Calculated properties

At the DD-RSH-CAM level, Bi substituting for S (site 2 of 3) in monoclinic Ga2S3 in Cc (1 in 18) (remark: doubtful: a hybrid seldom loses a moment, so this one has probably kept a false state from its start) shows a theoretical max. energy gap near E_F of 1.150 eV, a theoretical ε(lowest unoccupied) − ε(highest occupied) of 0.000 eV, a cell spin magnetic moment of 0.000 μB and a maximum spin magnetic moment on a single atom of 0.000 μB. In the lab, undoped Ga2S3 (α, monoclinic, Cc) shows an optical gap of 3.44 eV. According to PBEsol, Pt4As7N in R3 has a mass density of 10.79 g/cc, an average nearest-neighbour interatomic distance of 2.325 Å, a lattice constant a of 8.276 Å, a c of 10.26 Å, a mean nearest-neighbour (NN) separation for nitrogen of 1.947 Å and a mean nearest-neighbour (NN) separation for arsenic of 2.324 Å. At the HSE06 level, a film, in (001) orientation, of manganese disilicide (around 15 Å in thickness) shows a magnetization M of 0.58 μB/atom. According to HSE03, ThCr2Si2-type RbCo2Se2(100) (7.6 Å slab) has a density of states N(E) averaged over approximately E_F ± 0.2 eV of 0.076 states/eV per atom, a DOS spin polarization near E_F of -98.36 % and a maximum spin magnetic moment on a single atom of 2.370 μB. At the PBEsol level, In4GaP2As3(100) in C2, No. 5 (18.7 Å slab) shows an IP of 4.63 eV. According to r²SCAN+rVV10, a neutral Fr_i center in FrMnO6At in P312, No. 149 (27 atoms per supercell) (remark: not the ground state) has a theoretical max. energy gap near E_F of 0.720 eV and a theoretical ε(lowest unoccupied) − ε(highest occupied) of 0.000 eV. At the SG4 level, AgPbAsS3 in P21/c shows a theoretical max. energy gap near E_F of 1.249 eV and a theoretical ε(lowest unoccupied) − ε(highest occupied) of 1.249 eV. At the HSE06 level, the (001) surface of CoNi4 in I4/m (3.5 Å film) (remark: doubtful: it includes the strain energy of another functional's geometry) shows a surface energy of 1.70 J m⁻². At the r2SCAN level, Mg2Cd3S3Te2(11-20) in R3m, No. 160 (6.4 Å slab) shows a surface energy of 0.38 J m⁻². According to HSE06+D3(BJ), Ga6TeSe2S3 in P3m1, No. 156 (remark: doubtful: it includes the strain energy of another functional's geometry) has an enthalpy of formation of -0.66 eV per atom. According to r2SCAN, CoPd2Ni9 in P4/mmm, No. 123 has a density of states N(E) averaged over approximately E_F ± 0.4 eV of 1.108 states/eV per atom, a DOS spin polarization near E_F of -74.34 % and a maximum spin magnetic moment on a single atom of 2.114 μB. At the HISS level, Pd7SnP2(110) in Fmmm, No. 69 (4.0 Å slab) shows an electron work function of 4.69 eV. At the HSE06 level, Ca2MgPt2 in Immm shows a theoretical energy gap of 0.00 eV. According to PBEsol, CaHg2(11-20) in P6/mmm, No. 191 (4.9 Å slab) has an electron work function of 3.57 eV. According to PBEsol+DMFT, a film, in (001) orientation, of CoNi2 (roughly 10 Å in thickness, outermost Ni sites occupied by Si) has a maximum long-time d-shell magnetic moment in the paramagnetic phase of 1.058 μB, a largest instantaneous d-shell moment m_inst of 1.677 μB and a quasiparticle mass enhancement factor m*/m_b of 2.659. At the r2SCAN level, Mg3Ni4P4 in C2/m, No. 12 shows a lattice constant a of 7.341 Å, a unit-cell parameter b of 12.21 Å and a c of 3.757 Å. According to MACE-MPA-0 (machine-learned potential), δ-Pd2Al3(11-20) in P-3m1, No. 164 (8.4 Å slab) has a surface energy of 1.21 J m⁻². According to vdW-DF3-opt1, MgZr(001) in P4/nmm, No. 129 (9.5 Å slab) has a density of states N(E) averaged over approximately E_F ± 0.2 eV of 1.420 states/eV per atom. At the r2SCAN level, a neutral Mg vacancy (site 1 of 2) in Mg3Pb4Se7 in C2/m (42-atom cell) shows a mean radial displacement of the defect's first coordination shell (positive outward) of 0.213 Å and a max. displacement of host atoms of 0.258 Å. According to HISS+SOC, scandium niobate(110) in C2/m, No. 12 (11.1 Å slab) has a CBM depth below vacuum of 2.79 eV. At the r2SCAN level, a neutral H_i center in Mg3GaSn4 in Pmmm, No. 47 (32 atoms per supercell) shows a density of states N(E) averaged over approximately E_F ± 0.4 eV of 0.394 states/eV per atom. According to HSE06, an As_Si center (next to 3 Mo, 5 Si and 2 W) in W3MoGe2Si6 in C2/m, No. 12 (substituted fraction x = 1/18) (remark: doubtful: it includes the strain energy of another functional's geometry) has an energy of substitution of 1.11 eV. According to DSH, a neutral As vacancy (site 3 of 4) in In2PAs in P3m1 (48-atom cell) has a theoretical ε(lowest unoccupied) − ε(highest occupied) of 0.000 eV and a maximum spin magnetic moment on a single atom of 0.073 μB. According to optPBE-vdW, a neutral Se_As center (site 2 of 2) in Y8As4PSe3 in R-3m, No. 166 (relative to the pure elements, supercell of 32 atoms) (remark: doubtful: it includes the strain energy of another functional's geometry) has a defect formation energy of -0.37 eV. At the r2SCAN level, double perovskite barium calcium tungstate(110) in Fm-3m, No. 225 (5.9 Å slab) shows an IP of 5.07 eV. According to r2SCAN, europium dicarbide(100) in I4/mmm, No. 139 (7.6 Å slab) has a surface energy of 1.02 J m⁻². According to r2SCAN, a neutral V_As center (site 4 of 6) in NbMo3As6 in Cm, No. 8 (30 atoms per supercell) has a mean radial displacement of the defect's first coordination shell (positive outward) of 0.006 Å and a max. displacement of host atoms of 0.125 Å. At the HSE03 level, a S_Se center (site 3 of 7) in Nb2W2Se7Te in P1, No. 1 (substituted fraction x = 1/14) shows a density of states N(E) averaged over approximately E_F ± 0.4 eV of 0.392 states/eV per atom. At the MS1 level, a C_N center (next to 1 Nb, 3 Ta and 2 V) in Ta2NbVN4 in Pmm2, No. 25 (substituted fraction x = 1/16) (remark: doubtful: it includes the strain energy of another functional's geometry) shows an energy of substitution of 1.78 eV. At the r2SCAN level, Zr2Ir(101) in I4/mcm, No. 140 (4.3 Å slab) shows an average nearest-neighbour interatomic distance of 2.593 Å, a distance between the top and bottom atomic planes of the slab of 2.670 Å and a separation of the closest pair of atoms of 2.527 Å. At the vdW-DF-cx level, Sr2O5I(100) in C2, No. 5 (9.1 Å slab) shows a density of states N(E) averaged over approximately E_F ± 0.2 eV of 0.562 states/eV per atom. According to LDA, a neutral P vacancy (site 3 of 4) in In8P4As3Sb in P3m1 (48-atom cell, from the pure elements) (remark: doubtful: it includes the strain energy of another functional's geometry) has a defect formation energy of 2.54 eV.